Computed values

Formula & Case & Method & Remark & Shortest N-W bond length between adsorbate and surface [angstrom] \\
\hline
Hf(NMe2)4 adsorbed on bare tetragonal W2N(001), of the β-Mo2N type & coverage 0.68 × 10¹⁴ cm⁻², molecular state & rev-vdW-DF2 & the surface is metastable, as it has a lower form & 2.21 \\